Q: What does r2SCAN+rVV10 give for the reaction MoCl5 → MoCl4* + Cl* at a full inhibitor layer of 1,2-ethanedithiol (bound by ethanedithiol → C2H5S2* + ½ H2; 3.4 per nm²) on bare TiN(100) (1.78 nm² cell) (remark: not checked against measurements; other bonds change too; the inhibitors move aside, over an unknown barrier; the reference layer relaxed to a lower form)?
A: The reaction energy from the separated reactants to the adsorbed products is -3.18 eV.

Task: estimate the ωB97M-V//r2SCAN+rVV10 result for the reaction O-H* + HfCl4 → O-HfCl3* + HCl at a full inhibitor layer of 1,3-dimethylimidazol-2-ylidene (bound by IMe + H* → C5H9N2*; 0.8 per nm²) on amorphous HfO2 surface with an OH density of 6.7 nm⁻² (1.19 nm² cell) (remark: not checked against measurements; one patch of a glass that a learned potential made).
Answer: reaction energy including product desorption, relative to the separated reactants -1.44 eV

Q: What does HSE06-D3(BJ)//r2SCAN+rVV10 give for the reaction Si2H6 → SiH2(SiH3)* + H* on H-passivated Ge(100)-2×1 with each dimer atom bonded to one H (1.28 nm² cell) (remark: not checked against measurements)?
A: The reaction energy from the separated reactants to the adsorbed products is -0.47 eV.

Task: estimate the r2SCAN+rVV10 result for the reaction Ir(MeCp)(chd) → Ir(chd)* + MeCp* (Ir(MeCp)(chd) = (1,3-cyclohexadiene)(methylcyclopentadienyl)iridium) on clean Cu(111) surface (0.88 nm² cell) (remark: not checked against measurements).
Answer: ΔEr for forming the adsorbed products from the non-interacting reactants, with the surface annealed -1.58 eV